Calculated properties

Formula, Symmetry, Theory, Result
barium palladium platinum oxide (BaPdPt2O6), "Cmmm, orthorhombic", r2SCAN meta-GGA, ΔH_f -1.11 eV/atom
barium lanthanum sulfide (BaLa5S8), "I-4, tetragonal", BLYP, density of states within about 0.4 eV of the Fermi energy 0.681 states/eV per atom
C17H15NO4, "P1, triclinic", r²SCAN+D3(BJ), computed E_g (direct) 2.685 eV
InGa2BP4, "Imm2, orthorhombic", HSE06 hybrid DFT, cell volume per atom 19.2 Å³ per atom